Compound; Space group; Case; Method; Remark; Result
Ba2RuO2Se2; C2/m; -; SevenNet-0 (machine-learned potential); -; ΔH_f -1.6 eV per atom
Sc₇In; Fm3̄m; Hf incorporated on the Sc sublattice (Hf_Sc) (next to 2 In and 10 Sc), 1 out of 28; DFT (PBEsol); doubtful: the average over energy may be far from the value at the Fermi level itself, and can even change the other way; electronic DOS in a window of about ±0.4 eV centered on the Fermi energy 1.523 states/eV per atom
CaLa; -; (110)-oriented film, film thickness ~10 Å, {100}-oriented with respect to the parent cubic axes, Ba in place of the outermost Ca; DFT (PBEsol); -; electronic DOS in a window of about ±0.2 eV centered on the Fermi energy 1.687 states/eV per atom
NiPtBi₂O₈; P2/m; neutral Ni-on-Bi antisite (Ni_Bi), 24-atom host supercell, chemical potentials taken from the elemental phases; DFT (PBEsol); doubtful; defect formation energy 2.3 eV
La₂ZnO₄; P1̄; -; hybrid DFT (HSE06); -; "unit-cell parameter a 13.95 Å; b 3.805 Å; cell parameter along the c axis 10.07 Å"
Ag3GeS4; Pmn21; neutral S vacancy (site 2 of 3), 32-atom cell; hybrid DFT (HSE06); -; electronic DOS in a window of about ±0.4 eV centered on the Fermi energy 0.425 states/eV per atom
Mo₂Se₃Te; Pm; 2D form, 3L; rVV10; doubtful; electron work function 5.3 eV
Mg₄NbPd₅; P4/mmm; (101) surface plane, film thickness 8.7 Å; r2SCAN+rVV10; -; electron work function 3.9 eV
TiSnS₄; P3m1; neutral S self-interstitial (Sᵢ), 36-site supercell; DFT-LDA; -; computed electronic gap between occupied and empty levels 0.066 eV
InHBr; C2/m; (001) surface, 13.4 Å film; DFT (PBEsol); -; surface energy γ 0.1 J/m2
NbVMn₂; -; (110)-oriented film, roughly 10 Å in thickness, outermost Mn sites occupied by Fe; DFT (r2SCAN); -; electron work function 4.5 eV
Hf₂ZrTiSe₈; P2/m; 2D form, 2L; HSE06+D3; -; VBM depth below vacuum 5.9 eV
Sr₂MnO₃F; P4/nmm; (100) surface plane, film thickness 7.6 Å; HSE12s; not the ground state; magnetic moment 0.6 μB/atom
RbGeFBr₂; P2₁/m; neutral F vacancy (V_F), 40-site supercell; DFT (r2SCAN); doubtful; computed largest spacing between adjacent energy levels near the Fermi level 2.000 eV
InGa₂AlP₄; Pmm2; Ge incorporated on the In sublattice (Ge_In), 1 out of 4; BEEF-vdW; -; "computed largest spacing between adjacent energy levels near the Fermi level 0.936 eV; computed electronic gap between occupied and empty levels 0.000 eV"
V₃Fe₂; P4/mmm; (101) surface plane, film thickness 11.2 Å; r2SCAN+rVV10; doubtful: it includes the strain energy of another functional's geometry; surface energy γ 3.1 J/m2